First-principles data

- trigonal Cs2SnF6 (#164): HSE calculated VBM–CBM gap 8.01 eV
- CaBe2Ge2-type SmNi2As2(1 0 3), non-spin-polarized: r²SCAN surface energy per unit area 1.08 J m⁻²
- NaDyCu6O8 (Pm-3): r2SCAN+U shear modulus μ 56 GPa, Young's modulus 152 GPa
- tetragonal CuCd2AlS4 (#82): r²SCAN compression modulus 72 GPa
- orthorhombic Ca2InSbN4 (#31): HSE calculated VBM–CBM gap 2.02 eV
- V-phase Sc2AlSi2(2 0 1): r²SCAN surface energy per unit area 1.37 J m⁻²
- LaTaON2 (Fmmm): r2SCANh atomic volume 13.1 Å3/atom
- CaGa2I6 (R3): r2SCAN+rVV10 calculated VBM–CBM gap 2.79 eV
- rhombohedral Y2TiN2 (#166): r²SCAN magnetization M 0.00 μB per atom
- MgS (F-43m): r²SCAN compression modulus 60 GPa [experiment: MgS (Fm-3m): bulk modulus 78.9 GPa]
- tetragonal CuHg2AlSe4 (#82): r2SCAN+rVV10 ΔEf -0.49 eV/atom
- W2Mo3Si3 (Ibam), (321) surface: r²SCAN work function φ 4.41 eV
- monoclinic Lu2IrGe2 (#12): r²SCAN ΔEf -0.97 eV/atom
- CrP2O7 (P21): HSE (remark: without scattering by spins) BTE-calculated a-axis lattice thermal conductivity κL at T = 300 K at the HSE06 level 6.26 W/(m·K), HSE06-BTE κl ∥ b at 300 K 4.17 W/(m·K), lattice thermal conductivity along the c axis at 300 K (BTE, HSE06) 4.02 W/(m·K), Tr(κL)/3 of the isotope-pure crystal at 300 K from the phonon Boltzmann equation with HSE06 4.70 W/(m·K), largest eigenvalue of the κl tensor at 300 K (HSE06 + BTE) 6.31 W/(m·K)
- tetragonal LuNi2B2C (#139): the bands' velocities (r2SCAN, with PBEsol's spin-orbit correction) plasma frequency (r2SCAN, with any SOC correction) 4.73 eV
- orthorhombic Sr5Bi2Sb2 (#64): r2SCAN+rVV10 ΔEf -1.17 eV/atom
- monoclinic Y5Ru2O12 (#12): r²SCAN largest atomic magnetic moment 1.34 μ_B, magnetisation μ0M 0.00 T, magnetic energy difference ΔE = E_other − EFM (lowest-energy other order) -12 meV per magnetic atom
- NaTlO (P63mc): r²SCAN magnetization M 0.00 μB per atom
- Bi2O2Se (I4/mmm), (101) surface: r²SCAN ionisation energy 4.67 eV [experiment: Bi2O2Se (I4/mmm): ionisation energy 5.1 eV (n-type, valence band level)]
- orthorhombic BaPdIn2 (#63): r2SCAN+rVV10 hyperbolic bandwidth 0.00 eV, CIELAB chroma 1, L* 76, a* 0.00, CIELAB b* 0.0, smallest eigenvalue of the plasma frequency tensor 3.81 eV
- triclinic Ba4Pt3O9(0 2 -1) (#1): r²SCAN surface energy per unit area 0.69 J m⁻²
- cubic MnNi7 (#225): r2SCAN+DMFT at 600 K with a fixed double counting, paramagnetic, with an assumed rate for phonons (remark: sensitive to the assumed scattering) Seebeck coefficient S at T = 600 K from dynamical mean-field theory -16.9 uV/K
- trigonal ZrMo2O8 (#163): G₀W₀@r2SCAN electron energy at the onset of rapid impact ionization from G0W0 9.48 eV, calculated Eg (G0W0, as used in the ionization rates) 5.18 eV, onset energy of fast impact ionization for holes (G0W0) 16.6 eV, one-shot GW lifetime of electrons 15 eV above the bottom of the conduction band 1.38 fs
- NiP3 (Im-3): isotropic Eliashberg theory in PBEsol superconducting transition temperature from isotropic Eliashberg theory 1.5 K
- tetragonal Hf2MoPd (#123): r²SCAN atomic volume 18.1 Å3/atom
- orthorhombic Y6Co2In (#71): r2SCAN, with independent particles film k at 365 nm 2.57, 365 nm refractive index (RI) of the film 1.95
- tetragonal YPtGa3 (#107): the bands' velocities (r2SCAN, with PBEsol's spin-orbit correction) plasma frequency (r2SCAN, with any SOC correction) 5.08 eV
- orthorhombic CePtSi2(1 5 0) (#63): r²SCAN surface energy per unit area 1.36 J m⁻²
- tetragonal GaSn2Bi (#122): DFT-LDA magnetization M 0.00 μB per atom
- zincblende MgSe: r²SCAN shear modulus μ 18 GPa, Young's modulus 47 GPa
- tetragonal Zr5AlSn2 (#140): GGA-PBEsol shear modulus μ 56 GPa, Young's modulus 144 GPa
- orthorhombic BaCuSn2 (#63): r2SCAN+rVV10 a* − b* -4.0